According to r²SCAN+rVV10, TiSi6(BH4)4F24 in C2 has a formation energy from the elements of -2.05 eV per atom.